{"compound": "adsorbate-free Mo(110)", "system": "surface Mo atom (bonded to 10 Mo, and to Cl of the adsorbate; level with the adsorbate-free surface's top heavy atom; one of 2 alike) beside intact adsorbed AlMeCl2, adsorbed at an areal density of 0.89/nm²", "method": "PBEsol ΔSCF on r2SCAN+rVV10 geometries", "remark": "its lab check passed, but had no case like this; at best metastable, as a reacted form is lower", "core-level Mo 3d5/2 binding energy (from the Fermi level, calibrated to one measured line) [eV]": 227.74, "core-level Mo 3d5/2 binding-energy shift (relative to the substrate's own line) [eV]": -0.15}
{"compound": "zircon (ZrSiO₄)", "system": "vacancy on the O sublattice neighboring a N-for-O substitution, charge 0, spin 1/2, about Cs symmetry, nucleus: N with 1 Si at 1.64 Å and 2 Zr at 2.11 to 2.12 Å, part of the defect, 1.64 Å from the atom with the most spin", "method": "DFT-HSE06", "remark": "this charge is never the stable one", "net p spin on the atom (in its PAW sphere) [electrons]": 0.076}
{"compound": "Ni", "space_group": "Fm-3m", "system": "free-standing 2.94 nm thick (100) film, 17-atomic-layer film with current flowing along [011] at 300 K", "method": "RPBE on rescaled PBEsol geometries", "remark": "not checked against measurements", "ballistic conductance per width [G₀/nm]": 59.4, "ballistic conductance per cross-sectional area [×10¹⁵ S/m²]": 1.52, "ratio to the bulk's ballistic conductance per area": 0.875, "ratio to the bulk's conductivity (at the same constant relaxation time)": 0.833, "share of the ballistic conductance in the majority spin channel [%]": 32}
{"compound": "amorphous In-Ga-O with In:Ga = 3:1", "system": "H atom (neighbours In at 1.90 Å (which has 5 O), In at 2.38 Å (5 O); nearest O at 2.44 and 2.46 Å; H at 1.48 Å) at two interstitial H from a split H2 (charge 0; as one H on metal and a hydroxyl; the metals nearest to either H are In at 1.9 Å, In at 2.4 Å, Ga at 2.4 Å, In at 2.5 Å and In at 2.9 Å)", "method": "LAK on r2SCAN geometries", "remark": "such values missed their lab check, which had only other elements; a learned potential made the glass", "quadrupole coupling C_Q of ²H [MHz]": 0.035, "field-gradient asymmetry η": 0.46}
{"compound": "slab of hexagonal wurtzite Al₀.₈₆B₀.₁₄N(0001) in contact on both sides with the (0001) surface of short-circuited ruthenium electrodes", "system": "t = 8 cation layers, cation-ordered alloy (minority species in zigzag chains), Ru (hcp) strained to lattice-match the film, monodomain state", "method": "HSE06 band edges on the r2SCAN+rVV10 line-up", "remark": "this method missed its lab check; an interface reacted", "electron barrier (interface that the polarization points away from) [eV]": 3.04, "electron barrier (interface that the polarization points toward) [eV]": 3.68, "hole barrier (interface that the polarization points away from) [eV]": 2.91, "hole barrier (interface that the polarization points toward) [eV]": 2.26}
{"compound": "the aqueous cleavage of the Si-Sb bond of Si(OH)3-SbH2 (a cluster model of antimony-doped silicon) by F⁻", "system": "3 further explicit waters, etchant at 1 mol/L, associative path", "method": "r2SCAN-D4/SMD//B3LYP-D4", "remark": "this method missed its lab check", "Gibbs energy of the reactant complex relative to the separated reactants (25 °C) [kJ/mol]": 9.5, "Gibbs energy of the first transition state relative to the separated reactants (Si-F forms, 25 °C) [kJ/mol]": 34.4, "Gibbs energy of the first intermediate relative to the separated reactants (adduct, 25 °C) [kJ/mol]": 13.5, "Gibbs energy of the second intermediate relative to the separated reactants (with the bond broken and a new group on the center, 25 °C) [kJ/mol]": -23.5, "Gibbs energy of the third transition state relative to the separated reactants (H transfer, 25 °C) [kJ/mol]": -8.1, "Gibbs energy of the product complex relative to the separated reactants (25 °C) [kJ/mol]": -62.6}
{"compound": "Si₂CN₄", "space_group": "Aea2", "system": "Al-for-C substitution", "method": "DFT-r2SCAN", "distance from the Al atom to its nearest neighbour, N (charge -3) [Å]": 1.72, "displacement of the Al atom from the lattice site (charge -3) [Å]": 1.04}
{"compound": "HfO₂(-111) (monoclinic, fluorinated, F coverage 18.3 nm⁻²)", "system": "C atom (bonded to H, 2 C and Zr; one of 5 alike) of intact adsorbed ZrCp(NMe2)3, adsorbed at an areal density of 0.76/nm²", "method": "r2SCAN on r2SCAN+rVV10 geometries", "remark": "the surface is metastable, as it has a lower form; partly dissociated, with a bond stretched by over 18%; a bond of the surface opens", "Bader charge of C (ground state) [e]": -0.17, "Bader charge of C (with the core hole, counting its charge) [e]": -1.28, "adsorbate's gain of Bader electrons with the core hole (which overstates the charge transfer)": 0.09, "range of the initial-state C 1s shifts over the like atoms (highest less lowest) [eV]": 0.39}
{"compound": "anosovite-type Ta₃N₅", "system": "Sc-for-Ta substitution, substitutional on Wyckoff letter c (multiplicity 4), nitrogen coordination number 6, mean neighbour distance 2.08 Å", "method": "r2SCAN with HSE06 band edges", "zero phonon line (hole capture at charge +1) [eV]": 1.21, "relaxation energy (hole capture at charge +1) [eV]": 0.75, "classical barrier to nonradiative capture (hole capture at charge +1) [eV]": 0.07}
{"compound": "PbZrO3", "space_group": "Pbam", "system": "interstitial Cu", "method": "G0W0 from r2SCAN + r2SCAN relaxation energies", "remark": "a lower state may be missing; less sure for a partly filled d or f shell; the carriers may be the host's own; the host's gap is unsure; not converged with the cell's size; not checked against measurements", "transition level above valence band (+3/+2) [eV]": 0.90, "transition level above valence band (+2/+1) [eV]": 1.47, "transition level above valence band (+1/-1) [eV]": 3.57}
{"compound": "reaction in which two HF molecules split the Si–O bond of Si(OSiH₃)(CH₃)₂–OSiH₃ (a cluster model of a low-dielectric-constant organosilicate) in water", "system": "extra explicit H2O: 3, etchant: 1 mol/L, preassociated, mechanism: associative, path: alternative to lowest found", "method": "r2SCAN-D4/SMD//B3LYP-D4", "remark": "this method missed its lab check", "Gibbs energy barrier at 25 °C (largest rise from the reactants or any minimum reached first) [kJ/mol]": 76.2}
{"compound": "amorphous 1:1:4 indium-gallium-zinc oxide", "system": "H atom (neighbours Zn at 1.64 Å (which has 3 O), In at 2.13 Å (6 O); nearest O at 2.60 and 2.65 Å) at an O vacancy with one H 2.3 Å away (charge 0; as H on metal; the missing O was bonded to 1 In and 3 Zn; the metals nearest to the vacant site are Zn at 1.7 Å, Zn at 1.8 Å, Zn at 1.8 Å, In at 2.3 Å and Ga at 3.6 Å)", "method": "HSE06 on r2SCAN geometries", "remark": "a learned potential made the glass; it may ionize in a larger cell; this form is never the stable one in HSE06", "net s spin on the atom (in its PAW sphere) [electrons]": 0.035}